## Ga4TaHf5 (P4/m)
DFT (r2SCAN) results
average volume per atom: 19 Å3/atom

## KSrRuO4 (P4/nmm)
DFT (r2SCAN) results
maximum local magnetic moment: 1.29 Bohr magnetons
Js: 0.00 T
magnetic energy difference ΔE = E_other − EFM (lowest-energy other order): -91 meV per magnetic atom

## CsCl-type HgLa
DFT-PBE results
density ρ: 9.39 g/cc
energy above the lowest-energy combination of other phases: -126 meV per atom
atomization energy per atom: 2.71 eV/atom
DOS(EF): 1.15 per eV per atom

## RbNaFeO5P (P2_1/m)
DFT (r2SCAN) results
density ρ: 3.10 g/cc
energy above the lowest-energy combination of other phases: 10 meV per atom
atomization energy per atom: 4.88 eV/atom

## CaGa2Se4 (I-4)
hybrid DFT (HSE06) results
computed direct band gap: 3.27 eV

## TaLu3O4N2 (P2_1/c)
hybrid DFT (HSE06) results
computed direct band gap: 3.97 eV
density ρ: 10.54 g/cc

## InTlRb2Te4 (I-4)
r2SCAN+rVV10 results
magnetic moment per atom: 0.0 μ_B/atom

## Ti2MoPb (P42/mmc)
DFT (r2SCAN) results
magnetic moment per atom: 0.4 μ_B/atom

## TaS2Cl2 (C2/m)
r2SCAN+rVV10 results
heat of formation: -1.2 eV/atom

## CuTi3 (P4/mmm)
DFT-PBE results
bulk modulus: 119 GPa

## GdCsO2 (R-3m)
DFT (r2SCAN) results
density ρ: 6.99 g/cc
energy above the lowest-energy combination of other phases: -45 meV per atom
atomization energy per atom: 5.40 eV/atom

## TaRuNa2O6 (P2_1/c), transition: Néel
r2SCAN fit to orders, mean field results
MFA antiferromagnetic transition temperature T_N by energy-mapping analysis: 277 K

## NdCrO4 (I41/amd)
r2SCAN+U results
interstitial lithium storage capacity: 100 mAh/g
V_avg for Li intercalation: 2.66 V

## PtHfSb (F-43m)
DFT (r2SCAN) results
modulus of elasticity in shear: 4 GPa
Young's modulus: 11 GPa

## Si2O3(OH)2·2H2O (Fdd2)
DFT (r2SCAN) results
r2SCAN electronic dielectric constant: 2.03

## GdCl3 (P6_3/m)
DFT (r2SCAN) results
maximum local magnetic moment: 6.98 Bohr magnetons
Js: 0.83 T
magnetic energy difference ΔE = E_other − EFM (lowest-energy other order): 0.0 meV per magnetic atom
measured: saturation magnetisation = 0.845 T (maximum (low-temperature limit) value)

## In2CdRbP3 (P6_3/mmc)
DFT (r2SCAN) results
average volume per atom: 27 Å3/atom

## Ir2Si (Fm-3m)
DFT (r2SCAN) results
heat of formation: -0.5 eV/atom

## ZnB2O4 (P2_12_12)
DFT-PBE results
density ρ: 2.76 g/cc
energy above the lowest-energy combination of other phases: 58 meV per atom
atomization energy per atom: 5.82 eV/atom
measured: ZnB2O4 (phase not stated): density = 4.2 g/cm³ (single crystal)

## InRh2Y2 (P4/mbm)
DFT (r2SCAN) results
magnetic moment per atom: 0.0 μ_B/atom

## V4C2N (C2/m), no spin
DFT (r2SCAN) results
heat of formation: -0.8 eV/atom

## Be4MnSc (Cmmm)
DFT (r2SCAN) results
density ρ: 3.24 g/cc
energy above the lowest-energy combination of other phases: 86 meV per atom
atomization energy per atom: 3.86 eV/atom
DOS(EF): 0.38 per eV per atom

## CrMn2F6 (C2/m), transition: Curie
r2SCAN+U fit to orders results
Curie-Weiss temperature from energy mapping: -27 K
magnon band width W_mag (fit to spin configurations): 6 meV
spin-wave stiffness D from energy mapping: 11 meV Å²

## MnLi2OSe (I4/mmm), transition: Néel
r2SCAN fit to orders, mean field results
MFA antiferromagnetic transition temperature T_N by energy-mapping analysis: 354 K